| crystal | system | method | net spin on the atom (in its Voronoi cell) [electrons] |
|---|---|---|---|
| aluminium nitride (AlN) | Ta-for-Al substitution (TaAl), charge 0, spin 1, about C3v symmetry, nucleus: Ta with 5 N at 2.04 to 2.65 Å, part of the defect and with the most spin | PBEsol on HSE06 geometries | 1.155 |